At the r2SCAN+rVV10 level, an unsupported (110) nanosheet of 5 cation layers taken from the Pbcn polymorph of TiO2 (isostructural with α-PbO2) (indexed with a = 4.5 Å, b = 5.5 Å, c = 4.9 Å, no adsorbates) (remark: not checked against measurements; these methods wrongly put other TiO2 phases below rutile) shows an energy with the rutile-structured bulk (P42/mnm) taken as zero of 278.7 meV per cation and a bulk transformation energy from rutile (P42/mnm) to the polymorph from which the slab was cut of -26.6 meV per cation.